Calculated properties

IrSrGe$_2$ (Cmcm); r²SCAN; elastic stiffness constant C$_{11}$: 136 GPa; elastic stiffness constant C$_{12}$: 55.8 GPa; elastic stiffness constant C$_{13}$: 60.2 GPa; elastic stiffness constant C$_{22}$: 171 GPa; elastic stiffness constant C$_{23}$: 91.5 GPa; elastic stiffness constant C$_{33}$: 119 GPa
Sr$_2$F$_5$ (Ibam); r²SCAN; elastic stiffness constant C$_{11}$: 129 GPa; elastic stiffness constant C$_{12}$: 44.3 GPa; elastic stiffness constant C$_{13}$: 52.3 GPa; elastic stiffness constant C$_{22}$: 106 GPa; elastic stiffness constant C$_{23}$: 47.5 GPa; elastic stiffness constant C$_{33}$: 163 GPa
SnPtTb (P-62m); r²SCAN; elastic stiffness constant C$_{11}$: 201 GPa; elastic stiffness constant C$_{12}$: 75.7 GPa; elastic stiffness constant C$_{13}$: 89.4 GPa; elastic stiffness constant C$_{33}$: 169 GPa; elastic stiffness constant C$_{44}$: 66.3 GPa
Zr$_3$N$_2$ (Immm); r²SCAN; elastic stiffness constant C$_{11}$: 364 GPa; elastic stiffness constant C$_{12}$: 101 GPa; elastic stiffness constant C$_{13}$: 102 GPa; elastic stiffness constant C$_{22}$: 404 GPa; elastic stiffness constant C$_{23}$: 125 GPa; elastic stiffness constant C$_{33}$: 319 GPa
InZnYSe$_3$ (Cmcm); r2SCAN+rVV10; elastic stiffness constant C$_{44}$: 1.0 GPa; elastic stiffness constant C$_{55}$: 27.2 GPa; elastic stiffness constant C$_{66}$: 20.8 GPa
InAsTe$_3$ (P2$_1$/m); r2SCAN+rVV10; elastic stiffness constant C$_{11}$: 66.3 GPa; elastic stiffness constant C$_{12}$: 27.9 GPa; elastic stiffness constant C$_{13}$: 16.4 GPa; elastic stiffness constant C$_{22}$: 77.4 GPa; elastic stiffness constant C$_{23}$: 19.0 GPa; elastic stiffness constant C$_{33}$: 36.3 GPa
Os$_5$Tb$_{12}$C$_{15}$ (P-62m); r²SCAN; elastic stiffness constant C$_{11}$: 248 GPa; elastic stiffness constant C$_{12}$: 98.0 GPa; elastic stiffness constant C$_{13}$: 44.0 GPa; elastic stiffness constant C$_{33}$: 268 GPa; elastic stiffness constant C$_{44}$: 46.0 GPa
GeIrS (P21/c); r²SCAN; elastic stiffness constant C$_{44}$: 90.5 GPa; elastic stiffness constant C$_{55}$: 85.2 GPa; elastic stiffness constant C$_{66}$: 106 GPa; elastic stiffness constant C$_{15}$: 5.6 GPa; elastic stiffness constant C$_{25}$: -19.6 GPa; elastic stiffness constant C$_{35}$: -26.6 GPa
K$_2$Mn(SeO$_4$)$_2$·2H$_2$O (P-1); r2SCAN+U; elastic stiffness constant C$_{44}$: 14.5 GPa; elastic stiffness constant C$_{55}$: 13.8 GPa; elastic stiffness constant C$_{66}$: 20.7 GPa; elastic stiffness constant C$_{14}$: 8.8 GPa; elastic stiffness constant C$_{15}$: -0.5 GPa; elastic stiffness constant C$_{16}$: -7.0 GPa
SnPtF$_6$ (C2/m); r2SCAN+rVV10; elastic stiffness constant C$_{11}$: 35.7 GPa; elastic stiffness constant C$_{12}$: 29.8 GPa; elastic stiffness constant C$_{13}$: 31.5 GPa; elastic stiffness constant C$_{22}$: 106 GPa; elastic stiffness constant C$_{23}$: 40.9 GPa; elastic stiffness constant C$_{33}$: 48.4 GPa
NiHfBC (P4/nmm); r²SCAN; elastic stiffness constant C$_{11}$: 380 GPa; elastic stiffness constant C$_{12}$: 192 GPa; elastic stiffness constant C$_{13}$: 137 GPa; elastic stiffness constant C$_{33}$: 441 GPa; elastic stiffness constant C$_{44}$: 99.3 GPa; elastic stiffness constant C$_{66}$: 195 GPa
Cd$_2$HgSe$_2$S (Cmc2$_1$); r2SCAN+rVV10; elastic stiffness constant C$_{44}$: 12.0 GPa; elastic stiffness constant C$_{55}$: 12.0 GPa; elastic stiffness constant C$_{66}$: 12.9 GPa
LaRhN3 (Cmmm); r²SCAN; elastic stiffness constant C$_{44}$: 23.0 GPa; elastic stiffness constant C$_{55}$: 42.2 GPa; elastic stiffness constant C$_{66}$: 73.1 GPa
La3Mg4Ir4 (Immm); r²SCAN; elastic stiffness constant C$_{11}$: 118 GPa; elastic stiffness constant C$_{12}$: 78.1 GPa; elastic stiffness constant C$_{13}$: 79.8 GPa; elastic stiffness constant C$_{22}$: 125 GPa; elastic stiffness constant C$_{23}$: 55.9 GPa; elastic stiffness constant C$_{33}$: 127 GPa
Cu$_3$K$_2$Ge$_5$O$_{14}$ (P-1); r²SCAN; elastic stiffness constant C$_{24}$: -2.6 GPa; elastic stiffness constant C$_{25}$: -7.8 GPa; elastic stiffness constant C$_{26}$: -3.9 GPa; elastic stiffness constant C$_{34}$: 7.5 GPa; elastic stiffness constant C$_{35}$: -20.3 GPa; elastic stiffness constant C$_{36}$: -0.5 GPa
FePS$_3$ (C2/m); r2SCAN+rVV10; elastic stiffness constant C$_{46}$: -0.6 GPa
TaRb$_2$Te$_3$ (P-1); r2SCAN+rVV10; elastic stiffness constant C$_{11}$: 25.5 GPa; elastic stiffness constant C$_{12}$: 7.5 GPa; elastic stiffness constant C$_{13}$: 4.9 GPa; elastic stiffness constant C$_{22}$: 28.8 GPa; elastic stiffness constant C$_{23}$: 11.7 GPa; elastic stiffness constant C$_{33}$: 30.8 GPa
V$_2$MnMgO$_6$ (Cm); r2SCAN+U; elastic stiffness constant C$_{44}$: 79.5 GPa; elastic stiffness constant C$_{55}$: 36.5 GPa; elastic stiffness constant C$_{66}$: 34.2 GPa; elastic stiffness constant C$_{15}$: -17.6 GPa; elastic stiffness constant C$_{25}$: -6.9 GPa; elastic stiffness constant C$_{35}$: -28.2 GPa
KNbS4 (C2/c); r2SCAN+rVV10; elastic stiffness constant C$_{44}$: 19.2 GPa; elastic stiffness constant C$_{55}$: 13.5 GPa; elastic stiffness constant C$_{66}$: 3.5 GPa; elastic stiffness constant C$_{15}$: -2.3 GPa; elastic stiffness constant C$_{25}$: 1.6 GPa; elastic stiffness constant C$_{35}$: -3.5 GPa
Au$_2$Rh$_7$La$_3$ (R-3m); r²SCAN; elastic stiffness constant C$_{11}$: 229 GPa; elastic stiffness constant C$_{12}$: 130 GPa; elastic stiffness constant C$_{13}$: 98.4 GPa; elastic stiffness constant C$_{33}$: 254 GPa; elastic stiffness constant C$_{44}$: 38.0 GPa; elastic stiffness constant C$_{14}$: 13.9 GPa
ScAuBa$_2$O$_6$ (Fm-3m); r²SCAN; elastic stiffness constant C$_{11}$: 274 GPa; elastic stiffness constant C$_{12}$: 89.3 GPa; elastic stiffness constant C$_{44}$: 87.4 GPa
ZrNiBa$_2$S$_5$ (Cmc2$_1$); r2SCAN+rVV10; elastic stiffness constant C$_{44}$: 15.2 GPa; elastic stiffness constant C$_{55}$: 36.0 GPa; elastic stiffness constant C$_{66}$: 33.5 GPa
Ba3IrAu (P21/m); r²SCAN; elastic stiffness constant C$_{44}$: 12.2 GPa; elastic stiffness constant C$_{55}$: 6.9 GPa; elastic stiffness constant C$_{66}$: 11.5 GPa; elastic stiffness constant C$_{15}$: -2.0 GPa; elastic stiffness constant C$_{25}$: 0.0 GPa; elastic stiffness constant C$_{35}$: -4.9 GPa
Zn$_2$P$_2$S$_7$ (C2); r²SCAN; elastic stiffness constant C$_{46}$: 2.8 GPa